SnNb4Se8 (F-43m, cubic); PET-OMAD-S (machine-learned potential); GH: 18.57 GPa; Hill-averaged Young's modulus: 50.71 GPa; elastic tensor component C11: 86.50 GPa; elastic tensor component C12: 50.81 GPa; elastic tensor component C44: 19.07 GPa; ν (Hill average): 0.365
Pt3Bi2Se2 (I213), Br substituting for Se, 1 in 8; HSE06; substitution energy E_sub: 0.8 eV
AgEuP (P6_3/mmc, hexagonal), neutral europium vacancy defect (VEu), supercell of 24 atoms; PBEsol; average outward displacement of the defect's nearest neighbors: -0.009 Å; maximum host-atom displacement: 0.132 Å
Ge3Si (Pm, monoclinic); HSE06; computed largest Eg near the Fermi energy: 0.863 eV; computed E_gap (HOMO-LUMO): 0.863 eV
FeCrCoO4 (Imma, orthorhombic), neutral oxygen self-interstitial (O_i), supercell of 28 atoms; PBEsol+DMFT (remark: not the ground state); largest screened d-shell local moment in the paramagnetic phase: 4.765 μ_B; maximum short-time (τ = 0) d-shell moment: 4.788 μ_B
YSc2In3Se6 (C2/m), Tl substituting for In (site 1 of 2), 1 in 9; DD-r²SCANH; computed largest Eg near the Fermi energy: 1.051 eV; computed E_gap (HOMO-LUMO): 1.051 eV
orthorhombic lanthanum yttrium oxide(100), thickness t = 9.1 Å; HISS; computed energy gap: 4.9 eV
CrSrF4 (I4/mcm, tetragonal), neutral strontium self-interstitial (Sr_i), supercell of 24 atoms; RS-DDH; computed largest Eg near the Fermi energy: 3.631 eV; computed E_gap (HOMO-LUMO): 3.631 eV; cell spin magnetic moment: 18 μ_B; highest spin moment of any atom: 4.488 μ_B
Ir2HfSc (P4/mmm, tetragonal), tantalum substitutional on scandium (TaSc), 1/8 substitution; r²SCAN-L (remark: doubtful: it includes the strain energy of another functional's geometry); substitution energy E_sub: 1.8 eV
Al3In2As5 (Cm, monoclinic), neutral indium-on-aluminum antisite defect (InAl) (site 3 of 3), relative to the pure elements, supercell of 30 atoms; PBEsol; E_f: 0.5 eV
Pd2ZrSi2(010) (Cmc2_1, orthorhombic), thickness t = 22.4 Å; HSE06 (remark: doubtful: it includes the strain energy of another functional's geometry); surface energy σ: 2.0 J m⁻²
Sn2Pd2La(110) (C2/m, monoclinic), thickness t = 13.0 Å; HSE06; vacuum work function: 4.5 eV
Cu5Pd4(110) (I4/mmm, tetragonal), thickness t = 22.6 Å; BEEF-vdW; electronic density of states near the Fermi level (within about 0.2 eV): 0.502 states/eV per atom
Ag3Rb3SbSe8 (P1, triclinic), near configuration; LDA; computed largest Eg near the Fermi energy: 0.423 eV; computed E_gap (HOMO-LUMO): 0.423 eV
Ti2NbC3(11-20) (P-3m1, trigonal), thickness t = 9.2 Å; r²SCAN; vacuum work function: 3.8 eV
Zn3Cd2S2Se3(11-20) (R3m, rhombohedral), thickness t = 6.0 Å; LDA; IP: 5.9 eV
dicobalt boride(100) (I4/mcm, tetragonal), thickness t = 9.8 Å; r²SCAN; magnetic moment: 0.9 μB/atom
Ga2AgNb (P4/mmm, tetragonal), germanium substitutional on gallium (GeGa), 1/16 substitution; SevenNet-l3i5 (machine-learned potential); substitution energy E_sub: 0.2 eV
KTbS2 (R-3m), (11-20) surface, 4.0 Å film; HISS; computed energy gap: 4.2 eV
cesium silver indium chloride (I4/mmm, tetragonal), tellurium substitutional on chlorine (TeCl), 1/18 substitution; PBEsol+D3(BJ); cell spin magnetic moment: 1 μ_B; highest spin moment of any atom: 0.342 μ_B
AlNiCoFe (F-43m, cubic), neutral cobalt vacancy defect (VCo), supercell of 32 atoms; r²SCAN; average outward displacement of the defect's nearest neighbors: -0.059 Å; maximum host-atom displacement: 0.094 Å
Ir2FeMg(110) (Fm-3m, cubic), thickness t = 4.3 Å; PBEsol; average nearest-neighbor distance: 2.517 Å; slab thickness d between the centres of the outermost atoms: 3.206 Å; minimum interatomic distance: 2.445 Å
CuPdPtHf(100) (I-4m2, tetragonal), thickness t = 9.9 Å; HSE06; vacuum work function: 4.3 eV
Ba2RuAlO6 (Fm-3m), neutral Ba vacancy, 30-atom cell, from the pure elements; HSE06 (remark: not the ground state; doubtful: it includes the strain energy of another functional's geometry); E_f: 9.9 eV